Simulation summary

WC-type niobium mononitride was studied in rMS-RPBEl, where its density of states within about 0.2 eV of the Fermi level equals 0.105 states/eV per atom.

Within HSE12s, TaPtNi<sub>2</sub> (P4/mmm) is found to have a density of states within about 0.2 eV of the Fermi level of 0.673 states/eV per atom, a mean Fermi velocity of 3.442 10⁵ m/s, a shear modulus (Hill average) of 92.71 GPa, a Young's modulus (Hill average) of 248.3 GPa, an elastic constant C11 of 409.6 GPa and an elastic constant C12 of 167.7 GPa.

La<sub>2</sub>NiCu (Amm2) (+6.75% shear strain between [100] and [001]) was studied in WC, where its density of states within about 0.2 eV of the Fermi level equals 0.926 states/eV per atom, its mean Fermi velocity equals 2.798 10⁵ m/s, its energy relative to the unstrained cell equals 4.591 meV/atom and its shear stress equals 1.174 GPa.

IrRhSi2 (P21/m) (+0.5% biaxial strain in the (010) plane) was studied in SCAN (remark: doubtful: the average over energy may be far from the value at the Fermi level itself, and can even change the other way), where its density of states within about 0.2 eV of the Fermi level equals 0.309 states/eV per atom.

Within r2SCAN+rVV10, PtNi<sub>7</sub> (P-6m2) (+1.2% biaxial strain in the (0001) plane) is found to have a density of states within about 0.2 eV of the Fermi level of 1.484 states/eV per atom, a spin polarisation near the Fermi level of -79.42 % and a largest spin moment on one atom of 0.841 μB.

YCu<sub>2</sub>AlGa (I4mm) (at 5 GPa) was studied in DFT-r2SCAN, where its density of states within about 0.2 eV of the Fermi level equals 0.465 states/eV per atom.

Ta<sub>2</sub>AlC MAX phase (P6<sub>3</sub>/mmc) (at 5 GPa) was studied in DFT-r2SCAN, where its density of states within about 0.2 eV of the Fermi level equals 0.303 states/eV per atom.

Within DFT-HSE06, MoNbAs<sub>3</sub> (C2/m) (-2.4% biaxial strain in the (100) plane) is found to have a density of states within about 0.2 eV of the Fermi level of 0.361 states/eV per atom.

B1 yttrium monoselenide (at 4.5 GPa) was studied in DFT-r2SCAN, where its density of states within about 0.2 eV of the Fermi level equals 0.462 states/eV per atom and its mean Fermi velocity equals 9.018 10⁵ m/s.

VFe<sub>2</sub>Al (Fm-3m) (+1% biaxial strain in the (001) plane) was studied in AM05, where its density of states within about 0.2 eV of the Fermi level equals 0.122 states/eV per atom.

LuFe2CoC (P4/mmm) was studied in rVV10, where its density of states within about 0.2 eV of the Fermi level equals 0.903 states/eV per atom and its spin polarisation near the Fermi level equals -64.30 %.

Ag<sub>3</sub>Cd (Pm-3m) was studied in DFT (LDA), where its density of states within about 0.2 eV of the Fermi level equals 0.260 states/eV per atom and its mean Fermi velocity equals 12.78 10⁵ m/s.

Cu5Zn4In (P4/mmm) (+0.8% uniaxial strain along [110]) was studied in DFT (LDA), where its density of states within about 0.2 eV of the Fermi level equals 0.228 states/eV per atom.

Within r2SCAN-L, Rh<sub>5</sub>Au (P4/mmm) is found to have a density of states within about 0.2 eV of the Fermi level of 1.374 states/eV per atom.

Mo<sub>2</sub>Si (I4/mcm) was studied in r2SCAN+rVV10, where its density of states within about 0.2 eV of the Fermi level equals 0.698 states/eV per atom.

Within DFT-HSE06, ZrTiPd2Cu2Al2 (P-4m2) (+2.25% uniaxial strain along [001], other dimensions held) is found to have a density of states within about 0.2 eV of the Fermi level of 0.299 states/eV per atom.

WAl8 (I4/mmm) (+2% biaxial strain in the (001) plane) was studied in DFT-PBEsol, where its density of states within about 0.2 eV of the Fermi level equals 0.475 states/eV per atom, its energy relative to the unstrained cell equals 5.710 meV/atom and its mean in-plane stress, positive in tension equals 2.635 GPa.

Within DFT-r2SCAN, Au<sub>7</sub>Pt<sub>2</sub> (P-31m) is found to have a density of states within about 0.2 eV of the Fermi level of 0.388 states/eV per atom.

Within MS0, Sc2InS (R-3m) (-1.5% uniaxial strain along [1-100]) is found to have a density of states within about 0.2 eV of the Fermi level of 0.472 states/eV per atom and a mean Fermi velocity of 4.269 10⁵ m/s.

Ru<sub>2</sub>CuAl (P4/mmm) was studied in DFT-r2SCAN, where its density of states within about 0.2 eV of the Fermi level equals 0.773 states/eV per atom, its shear modulus (Hill average) equals 112.3 GPa, its Young's modulus (Hill average) equals 290.1 GPa, its elastic constant C11 equals 431.8 GPa, its elastic constant C12 equals 75.04 GPa and its elastic constant C13 equals 190.9 GPa.

Within DFT (LDA), MoNbSe2Te2 (P3m1) is found to have a density of states within about 0.2 eV of the Fermi level of 0.577 states/eV per atom.

Pt7Pb (Fm-3m) (+2% biaxial strain in the (110) plane, other dimensions held) was studied in DFT-PBEsol (remark: doubtful: the average over energy may be far from the value at the Fermi level itself, and can even change the other way), where its density of states within about 0.2 eV of the Fermi level equals 1.206 states/eV per atom.

Within WC, PdPt<sub>2</sub>AgO<sub>6</sub> (Cmmm) (+1.6% biaxial strain in the (001) plane) is found to have a density of states within about 0.2 eV of the Fermi level of 0.389 states/eV per atom.

Within DFT (LDA), Mo<sub>2</sub>V<sub>2</sub>C<sub>3</sub> (R3m) is found to have a density of states within about 0.2 eV of the Fermi level of 0.588 states/eV per atom.

Y<sub>2</sub>AgGe<sub>6</sub> (Amm2) was studied in DFT-PBEsol (remark: doubtful: the k-mesh, or the interpolation on it, may be too coarse), where its density of states within about 0.2 eV of the Fermi level equals 0.267 states/eV per atom.

TaAgCu (P4/nmm) (-1.5% uniaxial strain along [100]) was studied in optB88-vdW, where its density of states within about 0.2 eV of the Fermi level equals 0.388 states/eV per atom, its energy relative to the unstrained cell equals 2.031 meV/atom and its uniaxial stress, positive in tension equals -3.014 GPa.

Within DFT-PBEsol, TiTa<sub>2</sub>Mo<sub>5</sub> (I4/mmm) is found to have a density of states within about 0.2 eV of the Fermi level of 0.741 states/eV per atom.

famatinite (Cu<sub>3</sub>SbS<sub>4</sub>) (+1% uniaxial strain along [001]) was studied in mBEEF, where its density of states within about 0.2 eV of the Fermi level equals 0.155 states/eV per atom.

VHg (P2<sub>1</sub>/m) (on the lattice of VAu) was studied in DFT-PBEsol (remark: doubtful), where its density of states within about 0.2 eV of the Fermi level equals 0.910 states/eV per atom and its mean Fermi velocity equals 2.913 10⁵ m/s.

Within DFT (LDA), Co<sub>2</sub>Pd<sub>2</sub>Pt (I4mm) is found to have a density of states within about 0.2 eV of the Fermi level of 1.129 states/eV per atom, a spin polarisation near the Fermi level of -31.47 %, a largest spin moment on one atom of 1.803 μB, a magnetocrystalline anisotropy (positive for an easy axis) of 0.127 meV/atom, a magnetocrystalline anisotropy per volume (positive for an easy axis) of 1.600 MJ/m³ and an orbital moment of the most magnetic element of 0.068 μB.

Within DFT-PBEsol, Ta<sub>2</sub>HfC (P6<sub>3</sub>/mmc) (at 15 GPa) is found to have a density of states within about 0.2 eV of the Fermi level of 0.842 states/eV per atom.

Within DFT-HSE06, Ta<sub>2</sub>Co<sub>3</sub>NiSi<sub>4</sub> (C222) (on the lattice of Hf2Co3NiSi4) is found to have a density of states within about 0.2 eV of the Fermi level of 0.377 states/eV per atom.